First-principles data

hexagonal MoTiN$_{2}$(11$\bar{2}$0) slab (P$\bar{6}$m2), film thickness 5.2 Å by r2SCAN -> electron work function 3.14 eV
cuprostibite (Cu$_{2}$Sb), $\mathrm{Pd_{Cu}}$ center (12-fold site), 1 out of 16 by PBE -> length of lattice vector a 4.042 Å, cell length c 6.174 Å, ⟨d⟩ from the doped site to its 12 NNs 2.767 Å, change in cell volume per atom 0.788 %
Ge4STe3 (Pm), neutral Ge vacancy (site 3 of 4), 32-atom cell, from the pure elements by LDA (remark: doubtful: it includes the strain energy of another functional's geometry) -> E$_{form}$ 0.96 eV
triclinic Ga$_{5}$InP$_{6}$ (P1) by PBE -> length of lattice vector a 3.931 Å, b-axis length 6.477 Å, cell length c 10.42 Å
hexagonal CoRh(11$\bar{2}$0) slab (P$\bar{6}$m2), film thickness 7.9 Å by LDA (remark: doubtful: it includes the strain energy of another functional's geometry) -> E$_{surf}$ 3.20 J/m²
trigonal Ti$_{2}$HfN$_{3}$ (P$\bar{3}$m1) by SevenNet-l3i5 (machine-learned potential) -> formation energy -1.76 eV per atom
In3GaSe4 (Pm), sheet, 2 layers by LDA (remark: doubtful) -> E$_{vac}$ − E$_{CBM}$ 5.05 eV
Hf4CN3 (Pm-3m), neutral C vacancy, 32-atom cell, from the pure elements by PBEsol (remark: doubtful: it includes the strain energy of another functional's geometry) -> E$_{form}$ 1.84 eV